Computed values

Q: What does r2SCAN molecular dynamics give for the recoil ejection of Mo from the surface of clean Mo(100) surface (kick 25° from the outward normal at a random open azimuth to the Mo atom, which has 9 Mo-Mo bonds to the surface and is outermost, 0.79 nm² cell at 0 K, one trajectory after a recoil of 8.699 eV)?
A: The kinetic energy of the Mo along the normal (at 14.05 fs) is 6.02 eV, the kinetic energy of the Mo along the normal (at 30.96 fs) is 4.75 eV, the kinetic energy of the Mo along the normal (at 46.84 fs) is 3.79 eV, the kinetic energy of the Mo along the normal (at 67.02 fs) is 2.85 eV, the kinetic energy of the Mo along the normal (at 88.89 fs) is 2.12 eV and the kinetic energy of the Mo along the normal (at 115.78 fs) is 1.47 eV.